Computed values

amorphous In-Ga oxide (In:Ga = 1:1), In atom (neighbours O at 2.02, 2.11, 2.13, 2.16 and 2.22 Å; nearest metal In at 3.12 Å; 2.3 Å from the defect) at an O vacancy (charge +1; the missing O was bonded to 3 In and 1 Ga; nearest metals Ga at 1.8 Å, In at 2.3 Å, In at 2.6 Å, In at 2.7 Å and Ga at 3.6 Å) by HSE06 on r2SCAN geometries (remark: a learned potential made the glass; this form is never the stable one in HSE06) -> net s spin on the atom (in its PAW sphere) 0.009 electrons, net p spin on the atom (in its PAW sphere) 0.008 electrons, net d spin on the atom (in its PAW sphere) 0.007 electrons
bare W(110), reaction Zr(NMe2)4 → C8H23N4Zr* + H* (by C-H scission; Zr(NMe2)4 = tetrakis(dimethylamido)zirconium) at a full inhibitor layer of (dimethylamino)trimethylsilane (bound by SiMe3(NMe2) → SiC5H14N* + ½ H2; 2.0 per nm²), less one molecule per cell,, 1.48 nm² cell by rev-vdW-DF2//r2SCAN+rVV10 (remark: not checked against measurements; other bonds change too) -> transition-state energy (relative to the separated reactants) -1.31 eV, activation barrier (from the adsorbed state) 0.49 eV, shift of the transition-state energy by the inhibitor (inhibited less uninhibited surface, each at its best site) 1.89 eV, reaction energy (from the separated reactants to the adsorbed products) -2.50 eV
iPrOH adsorbed on amorphous Si3N4 with 4.3 NH2 and 4.3 NH per nm², non-dissociative adsorption, θ = 0.86 nm⁻² by RPBE-D3//r2SCAN+rVV10 (remark: not checked against measurements; one small patch, and a learned potential made the glass; the surface is metastable, as it has a lower form) -> adsorption energy (negative if bound) -0.85 eV
polar orthorhombic (Pca21) Hf₀.₅Zr₀.₅O₂ with La on 6.25% of the cation sites and Ta on 6.25% of the cation sites, (001)-oriented film, ε = -2% (biaxial), one Hf₁₄Zr₁₄La₂Ta₂O₆₄ special quasirandom structure, monodomain, x1 along the long cell axis, x3 along P referenced to fluorite by LDA (remark: not checked against measurements) -> piezoelectric constant e33 -1.22 C/m², piezoelectric constant e31 -0.67 C/m², piezoelectric constant e32 -1.43 C/m², piezoelectric constant e15 0.05 C/m², piezoelectric constant e24 1.01 C/m²
isolated neutral Kr–Ru diatomic system, lowest-energy electronic state found by scalar-relativistic r2SCAN -> energy of the next electron configuration found above the lowest (2.6 Å apart) 0.11 eV, energy of the next electron configuration found above the lowest (2.8 Å apart) 0.10 eV, energy of the next electron configuration found above the lowest (3 Å apart) 0.07 eV, energy of the next electron configuration found above the lowest (3.25 Å apart) 0.05 eV
YF₃(010) slab, reaction Y(C2H5)* + F* + C2H6(g) → Y(C2H5)2* + HF(g) at a top Y atom (originally bonded to 8 F), periodic surface cell, 1.66 nm² in area by rev-vdW-DF2//r2SCAN+rVV10 (remark: not checked against measurements) -> reaction energy of the ligand's uptake 2.97 eV
In-Zn-O in the amorphous phase (In:Zn at. ratio 1:1), In atom (bonded to 5 O at 2.04 to 2.23 Å), no defects, quench #1 by LAK on r2SCAN geometries (remark: such values missed their lab check, which had only other elements; a learned potential made the glass) -> quadrupole coupling C_Q of ¹¹⁵In -215 MHz
C₂H₂_ad → 2 CH_ad on N/Ti-terminated TiN(100) by RPBE//rev-vdW-DF2 (remark: not checked against measurements) -> reaction energy (each species adsorbed separately) 1.18 eV
the reaction Ru(acac)(CO)2* → Ru(acac)(CO)* + CO* on Ru(10-11), acac: acetylacetonate by optB88-vdW//rev-vdW-DF2 (remark: the same calculation in rev-vdW-DF2 missed its lab check; only an estimate, as no saddle converged) -> activation barrier from the adsorbed reactant 0.06 eV
(010) surface of fluorinated β-Ga₂O₃, 11.6 F atoms/nm², reaction Ga(OCH3)* + F* + Si(CH3)3(OCH3)(g) → Ga(OCH3)2* + SiF(CH3)3(g) at a top Ga atom (originally bonded to 3 F and 2 O), periodic surface cell, 1.37 nm² in area by rev-vdW-DF2//r2SCAN+rVV10 (remark: not checked against measurements; the surface is metastable, as it has a lower form) -> reaction energy of the ligand's uptake -0.61 eV
free-standing HfO₂ slab (parent phase: monoclinic P21/c, orientation: (-111), cation layers: 2), clean surface by r2SCAN+rVV10 (remark: not checked against measurements; the k-mesh can miss a band edge) -> ionisation energy (mean of both faces) 6.78 eV, electron affinity (mean of both faces) 2.37 eV, theoretical band gap (counting any surface states) 4.41 eV
B2 RhIn, r2SCAN lattice parameters and atomic positions by HSE06 (remark: the lattice has imaginary phonons at 295 K in one or more functionals) -> mean Fermi velocity 8.96 ×10⁵ m/s
amorphous Al₂O₃ with a surface OH density of 7.2 nm⁻², surface Al atom (bonded to 5 O, and to N of the adsorbate; 1.9 Å below the adsorbate-free surface's top heavy atom) beside intact adsorbed tBuNH2, at a coverage of 0.90/nm² by PBEsol ΔSCF on r2SCAN+rVV10 geometries (remark: one small patch, and a learned potential made the glass; the surface is metastable, as it has a lower form; its calibration, in a metal, may not carry over) -> core-level Al 2p3/2 binding energy (from the vacuum level of the adsorbate-free surface, calibrated to one measured line) 79.53 eV
dissociation of adsorbed TaH into adsorbed Ta and H on Si-terminated TaSi₂(10-12) by RPBE//rev-vdW-DF2 (remark: this method puts whole depositions too far uphill; the surface itself rearranges) -> reaction energy (each species adsorbed separately) 0.12 eV
zinc-blende GaAs (F-43m), vacancy of As, in its lowest form at each charge by r2SCAN -> lowest principal value of the elastic dipole (positive if it expands the crystal) (charge +1, Fermi level at the valence band top) -9.6 eV, middle principal value of the elastic dipole (positive if it expands the crystal) (charge +1, Fermi level at the valence band top) -0.9 eV, highest principal value of the elastic dipole (positive if it expands the crystal) (charge +1, Fermi level at the valence band top) 0.6 eV
non-crystalline InGaZnO₄, Ga atom (with a share of the trapped electrons; neighbours O at 1.89, 1.96 and 1.96 Å; nearest metal Ga at 2.51 Å; 1.84 Å from the defect) at an O vacancy (charge 0; the missing O was bonded to 1 In and 2 Ga; nearest metals Ga at 1.6 Å, Ga at 1.8 Å, In at 2.3 Å, Zn at 2.9 Å and Zn at 3.0 Å) by r2SCAN (remark: a learned potential made the glass) -> gain of s electrons in the atom's sphere (relative to the same atom without the defect) 0.15
h-BN-like AlN with 50% Ga substitution on the cation sublattice, layers constrained to be planar, fully relaxed Al₂₄Ga₂₄N₄₈ supercell, one special quasi-random structure by r2SCAN+rVV10 -> volume per cation site 20.76 Å³, c/a ratio 1.340
Li_i in amorphous SrTiO₃, total cell charge +1, mean over cells of the lowest-energy site by r2SCAN (remark: this method missed its lab check; a learned potential made the glass) -> distance from Li to its nearest atom 1.85 Å
In-Ga-O in the amorphous phase (In:Ga at. ratio 3:1), O atom (bonded to 2 In and 1 Ga; 3.96 Å from the defect) at interstitial H (charge -1; as a hydroxyl; nearest metals Ga at 2.5 Å, Ga at 2.5 Å, In at 2.5 Å, In at 2.6 Å and In at 2.7 Å) by r2SCAN (remark: such values missed their lab check; a learned potential made the glass; metals trap two of the electrons, and in HSE06 such forms are almost never as stable as charge +1) -> quadrupole coupling C_Q of ¹⁷O 6.10 MHz, field-gradient asymmetry η 0.08
the reaction Rh(CH2CHCCH2)(Cp)* → Rh(Cp)* + CH2CHCCH2* on Rh(211) by rev-vdW-DF2 (remark: this method puts whole depositions too far uphill) -> reaction energy (each species adsorbed separately) -0.17 eV
BN (F-43m), cleavage on the (110) plane, cut between atomic planes 1.28 Å apart, with B and N outermost on both sides by PBEsol on rescaled r2SCAN geometries (remark: not checked against measurements) -> relaxed work of separation (both faces together, in the 1×1 cell) 6.29 J/m², rigid work of separation (both faces together, unrelaxed) 9.92 J/m², peak traction (in rigid separation, estimated at r2SCAN's peak opening) 91.5 GPa
single niobium adatom on suspended monolayer GaS without defects, at the preferred binding site by r2SCAN+rVV10 (remark: a lower state that displaces an atom of the sheet isn't counted) -> distance from the sheet's mid-plane 0.00 Å, Bader charge of Nb 0.67 e, Hirshfeld moment of Nb 0.60 μB, net spin moment 1 μB, shortest Nb-Ga distance 2.57 Å, shortest Nb-S distance 2.83 Å
Al(N(CH₃)₂)(ads) on Al₃Sc(111) terminated by a mixed Al/Sc layer by RPBE//rev-vdW-DF2 (remark: the same calculation in rev-vdW-DF2 missed its lab check) -> formation energy (against Al(s), CH4(g), NH3(g) and H2(g)) 1.80 eV
the reaction CH3C(C)CCH3* → CH3C(C)CCH2* + H* on Ru/Si-terminated CsCl-type RuSi(110) by r2SCAN+rVV10//rev-vdW-DF2 (remark: not checked against measurements) -> reaction energy (each species adsorbed separately) 0.25 eV
gas-phase dissociative ionization e⁻ + ZnHPh → ZnH⁺ + Ph + 2 e⁻ by r2SCAN-D4//ωB97X-D3(BJ) (remark: not checked against measurements) -> thermochemical threshold energy at 0 K 11.37 eV
gas-phase reaction Al(iPr-amd)(CH3)2 → Al(CH3CH(CH2)NC(CH3)NCH(CH3)CH3)(CH3) + CH4, iPr-amd: N,N'-diisopropylacetamidinate by transition-state theory on r2SCAN-D4//PBE0-D3(BJ) with Lindemann falloff (remark: the same calculation in ωB97M-V missed its lab check on main-group rates) -> log10 of the rate constant in s⁻¹ (300 °C, in 100 Pa of N2) -11.7
the gas-phase reaction AlMe2Cl → AlMe2 + Cl by a collision-limit estimate on CCSD(T)//PBE0-D3(BJ) (remark: not checked against measurements) -> log10 of an upper bound on the high-pressure rate constant in s⁻¹ (200 °C) -39.6, log10 of an upper bound on the high-pressure rate constant in s⁻¹ (300 °C) -29.8, log10 of an upper bound on the high-pressure rate constant in s⁻¹ (400 °C) -23.0
bare RuAl(110) surface, Co atom (in C10H9Co2O4; bonded to 4 C and Co, and to 2 Al and 2 Ru of the surface) of reacted dicobalt hexacarbonyl tert-butylacetylene (split into C10H9Co2O4 (on Al and Ru), 2 × CO (on Ru) and H (on Ru)), at a coverage of 1.00/nm² by r2SCAN ΔSCF on r2SCAN+rVV10 geometries (remark: not checked against measurements; other products may be lower; less sure for a transition metal in a compound) -> core-level Co 2p3/2 binding-energy shift (relative to Co bonded to 5 C and Co in gaseous CCTBA, after adding the adsorbate-free surface's work function) -3.11 eV, initial-state part of the Co 2p3/2 shift (relative to Co bonded to 5 C and Co in gaseous CCTBA, after adding the adsorbate-free surface's work function) -0.99 eV, final-state (screening) part of the Co 2p3/2 shift (relative to Co bonded to 5 C and Co in gaseous CCTBA, after adding the adsorbate-free surface's work function) -2.12 eV
a single Cu adatom on Ta(110) with Au in a quarter of its top layer by transition-state theory on r2SCAN+rVV10 (remark: not checked against measurements; the added element's arrangement is assumed; the prefactor is assumed, and may be tenfold off) -> rate per path of exchange with a surface atom (25 °C) 0.00025 s⁻¹, rate per path of exchange with a surface atom (100 °C) 0.40 s⁻¹, rate per path of exchange with a surface atom (250 °C) 1900 s⁻¹, rate per path of exchange with a surface atom (400 °C) 200000 s⁻¹
gas-phase dissociative electron attachment e⁻ + InBr3(OMe2) → InBr2(OMe2) + Br⁻ by r2SCAN-D4//ωB97X-D3(BJ) (remark: not checked against measurements) -> thermochemical threshold energy at 0 K 0.05 eV
monoclinic ZrO₂ (P2₁/c, no. 14), Te substitutional on O, O site, CN = 3 (Zr), d_avg = 2.09 Å, M = 1 μB (q = +1), 0 μB (q = 0) by HISS (remark: it has rearranged away from the named sites; one charge is never the lowest (negative U); such values missed their lab check) -> emission width at 0 K (electron capture at charge +1) 0.52 eV
diamond cubic Si (Fd-3m, no. 227), H–Pt complex (Hᵢ–Pt_Si), charge 0, Cs symmetry, local vibrational mode: the 2nd highest of 3, a bend or wag of H across its bond to Pt by r2SCAN -> harmonic wavenumber 574 cm-1, harmonic wavenumber (64-site cell, one k-point) 578 cm-1, harmonic wavenumber (³⁰Si in place of ²⁸Si at a nearby Si) 573 cm-1